We ran r²SCAN+U on CuMn(CO₃)₂ (P2₁/c, #14) and found that its calculated band-gap energy is 1.47 eV.